TaMoS4 (P1), neutral S vacancy (site 4 of 4), 36-atom cell / PBEsol+DMFT / largest screened d-shell local moment in the paramagnetic phase: 0.153 μ_B / max. instantaneous d moment: 1.763 μ_B
YSi2 (P6/mmm), point defect Zn_Si, on 1 of 16 sublattice sites / optB88-vdW / density of states N(E) averaged over approximately EF ± 0.4 eV: 0.493 states/eV per atom
arsenopyrite-type FeAsTe / DFT (PBEsol) / enthalpy of formation: -0.35 eV per atom
SnB2TiO6 (R-3), V substituting for Ti, 1 in 4 / DFT (r2SCAN) / unit-cell edge length a: 4.883 Å / cell length c: 16.05 Å / average bond length at the dopant site (6 nearest neighbors): 1.941 Å / volume change per atom: -0.736 %
Sn2ZrF8 (C2/m), point defect Au_Sn, on 1 of 6 sublattice sites / rVV10 / energy of substitution: 5.09 eV
LaGa3 (C2/m), point defect Zn_Ga (site 3 of 3), on 1 of 24 sublattice sites / SevenNet-l3i5 (machine-learned potential) / energy of substitution: 0.09 eV
Zr4Ir3PtGa2Al2 (Imm2) / PET-OMAD-S (machine-learned potential) (remark: doubtful: the cell and its end members may not have kept one structure) / E_mix (ref. Zr2Pt2GaAl and Zr2Ir2GaAl, both P-6m2): -10.02 meV per atom
Sr4Zr4O11 (P1), point defect Y_Zr (site 4 of 4), on 1 of 8 sublattice sites / DFT (PBEsol) (remark: doubtful: the cell isn't fully relaxed) / total magnetic moment per cell: 0.555 μ_B / maximum local spin moment: 0.033 μ_B
MnHgSe2 (R-3m), (11-20) facet, 6.7 Å thick film / hybrid DFT (HSE06) / net magnetic moment μ: 0.81 μB per atom
YMnRuC2 (I-4m2) / DFT (PBEsol) / unit-cell edge length a: 3.624 Å / cell length c: 9.471 Å
Pd9AuSn2 (P4/mmm), neutral point defect V_Pd (site 1 of 4), 24 atoms/cell / DFT (r2SCAN) / density of states N(E) averaged over approximately EF ± 0.4 eV: 0.673 states/eV per atom
Pb2CdSeTe2 (Imm2), (100) surface, 8.7 Å film / DFT (PBEsol) / calculated min. direct gap: 0.892 eV
Cs3Ag2I (C2/c) / WC / hole effective mass (harmonic mean over directions): 0.900 m_e
Fe6In2B (P-62m) / DFT (PBEsol) / single-crystal elastic constant C44: 77.32 GPa / max. Γ phonon freq. (computed cell): 590.3 cm^-1 / Poisson's ratio (Voigt–Reuss–Hill average): 0.368
ScFe2CP (Cmcm), neutral point defect V_Fe, supercell size: 30 atoms, reference: pure elements / PET-OMat-S (machine-learned potential) / ΔEf: 2.44 eV
avogadrite (KBF4) (Pnma), (010) surface, 8.2 Å film / r2SCAN+rVV10 / calculated energy band gap: 8.40 eV
GaAl2PAs2 (C2/m) / hybrid DFT (HSE06) / calculated energy band gap: 0.00 eV
CoCuO3 (R-3) / DFT (PBEsol) / volume per atom: 8.9 Å3/atom
SnHg3Se4 (I-42m), point defect Au_Hg (site 2 of 2), on 1 of 12 sublattice sites / hybrid DFT (HSE06) / energy of substitution: 0.66 eV
WMoRu3Co3 (P-6m2), point defect Rh_Ru, on 1 of 9 sublattice sites / DFT (PBEsol) / density of states N(E) averaged over approximately EF ± 0.4 eV: 0.889 states/eV per atom
HgZn2Te3 (C2), neutral Hg-on-Te antisite (4-fold site), 24-atom cell / DFT (PBEsol) / calculated gap between the highest occupied and lowest unoccupied levels: 0.000 eV
Ca5ZnO6 (C2/m), (010) facet, 14.9 Å thick film / vdW-DF3-opt2 (remark: doubtful: it includes the strain energy of another functional's geometry) / surface energy per unit area: 1.59 J/m^2
PtCu3 (C2/m), neutral point defect V_Cu (site 3 of 3), 32 atoms/cell / DFT (r2SCAN) / density of states N(E) averaged over approximately EF ± 0.4 eV: 0.325 states/eV per atom
ordered In0.5Ga1.5NAs (Cmm2), point defect O_N, on 1 of 8 sublattice sites / DFT (PBEsol) / density of states N(E) averaged over approximately EF ± 0.4 eV: 0.103 states/eV per atom
Sc3Pd2Al3Si (P-62m), (10-10) facet, 12.2 Å thick film / DFT (r2SCAN) / surface energy per unit area: 1.61 J/m^2
tau-MnAl (P4/mmm), Ta substituting for Mn, 1 in 16 / DFT (r2SCAN) / energy of substitution: 0.63 eV
ordered In0.25Ga0.5Al0.25As (C2/m), neutral point defect In_Ga, supercell size: 32 atoms, reference: pure elements / hybrid DFT (HSE06) (remark: doubtful: it includes the strain energy of another functional's geometry) / ΔEf: 0.10 eV
Nb4O5 (P42/nmc) / BLYP / density of states N(E) averaged over approximately EF ± 0.4 eV: 0.334 states/eV per atom
Ca2TaIr4Ga3 (C222), point defect Si_Ga (4-fold site), on 1 of 9 sublattice sites / MACE-MPA-0 (machine-learned potential) / energy of substitution: -0.60 eV
BeAg2SnTe3S (P1) / PBEsol+D3(BJ) (remark: doubtful: it includes the strain energy of another functional's geometry) / E_mix (ref. BeAg2SnS4 and BeAg2SnTe4, both I-4): 13.95 meV per atom
brownmillerite-type Ca2Al2O5, point defect Na_Al (4-fold site), on 1 of 8 sublattice sites / AK13 (remark: doubtful: the moment doesn't fit the electron count, so bands are partly filled on this k-mesh) / total magnetic moment per cell: 1.778 μ_B / maximum local spin moment: 0.433 μ_B
Zr2Ir (I4/mcm), (101) facet, 4.3 Å thick film / DFT (LDA) / work function φ: 3.86 eV